Simulation summary

1. RuAl(110)/O-terminated α-quartz SiO2(0001) coincidence interface with Ti substituted on Al sites, 1.26 nm² of interface per solute atom, surface cell ratio 10:6, relative rotation 0°, residual SiO2 strain 1.1% / -1%: r²SCAN (remark: not checked against measurements; an idealized interface, with no sites tried inside the SiO2; the partner has distorted; may not be fully relaxed; the host has moments that may be an artifact; the interface was relaxed in a higher electronic state; the conductor would break within itself first; the fracture surfaces are metastable; the bare oxygen-rich face may have a lower form) free-surface segregation energy from a substitutional site in bulk RuAl (negative if bound) (solute on the RuAl fracture surface) 0.28 eV